DFT results

crystal  symmetry  method  energy of mixing from AlP and GaP in the P42/mnm structure [meV/atom]
AlGaP2  Pmn21  PBEsol+D3(BJ)  3.242